AgTiF<sub>6</sub> (space group P-1, triclinic) was studied in GW (G0W0@r2SCAN), where its calculated smallest valence-to-conduction band separation at the same k-point equals 3.54 eV, its quasiparticle weight at the valence band maximum equals 0.70 and its Z factor at the conduction band edge equals 0.70.